Computed values

tetragonal Ta4Pt5Sn5 (I-4, tetragonal)
functional: r2SCAN meta-GGA
Ta-site Vzz: 3.43 ×10²¹ V/m²
η of the EFG at Ta: 0.47
absolute value of eQV_zz/h at the tantalum nucleus: 263 MHz
highest ν_NQR(Ta): 55.1 MHz

trigonal Hf4Bi2SbAs (P-3m1, trigonal)
functional: r2SCAN meta-GGA
unscreened plasma energy of the conduction electrons: 2.36 eV
minimum Drude plasma frequency over polarization directions: 1.97 eV
lowest plasmon excitation energy: 17.74 eV
solar absorptance αs (opaque): 48 %
daylight transmittance of a 10 nm film: 29 %
hyperbolic bandwidth: 0.00 eV

Ba2CeS4 (Pbam)
functional: r2SCAN+rVV10
electron density-of-states effective mass: 37 m₀
conduction band effective density of states Nc at 300 K: 5.5e+21 cm⁻³
energy of the next conduction band above the lowest one: 0.00 eV
effective mass of a hole (m*h): 3.1 m₀
valence-band density-of-states effective mass: 4.0 m₀
300 K effective density of valence-band states NV: 2e+20 cm⁻³

orthorhombic SrAg2GaAl (Imm2, orthorhombic)
functional: r2SCAN meta-GGA
elastic constant C44: 17.7 GPa
elastic constant C55: 24.2 GPa
elastic constant C66: 12.1 GPa